Computed values

Crystal	Symmetry	Case	Theory	Remark	Result
4H-SiC	-	Si_C-Mg_Si associate	DFT-r2SCAN	-	ε(3+/0) − Ev 0.62 eV; acceptor ionization energy (0/-) 1.13 eV; ε(-/2-) − Ev 2.02 eV
Y3CuGeS7	P63	S vacancy, site 6c at 0.1 0.58 0.26	r²SCAN with HSE06 band edges	further charges may be stable	ε(2+/0) − Ev 0.78 eV; Ec − ε(2+/0) 2.08 eV
fluorite CaF₂	-	Hᵢ-Fᵢ associate	PBE0	-	ε(+/0) − Ev 1.08 eV; ε(0/2-) − Ev 7.35 eV
K₃ErSi₃O₁₀H₂	Pnma, orthorhombic	K_Er center	DFT-HSE06	further charges may be stable; 4f levels left out	ε(-/2-) − Ev 1.83 eV; Ec − ε(-/2-) 4.71 eV
MgSrB₂O₅	P2₁/c, monoclinic	Oᵢ center	DFT-HSE06	further charges may be stable	ε(0/2-) − Ev 2.56 eV; Ec − ε(0/2-) 4.07 eV
NbInO₄	C2/m, monoclinic	W_Nb center	DFT-HSE06	further charges may be stable	ε(+/0) − Ev 3.91 eV; donor ionization energy (+/0) 1.14 eV
Sn₂Cd₂SbP₃	C2, monoclinic	Li_Cd center	DFT-HSE06	-	acceptor ionization energy (0/-) 0.03 eV; Ec − ε(0/-) 0.78 eV
Ga₅As₃S₃	Pmm2, orthorhombic	As_Ga center, Wyck. 1a, frac. coords. 0 0 0	r²SCAN with HSE06 band edges	further charges may be stable	ε(2+/+) − Ev 0.38 eV; Ec − ε(2+/+) 1.33 eV; ε(+/0) − Ev 0.87 eV; donor ionization energy (+/0) 0.84 eV